Calculations on RbCa2TaO5 (space group Immm) with SevenNet-l3i5 (machine-learned potential) yield a bulk modulus of 110 GPa.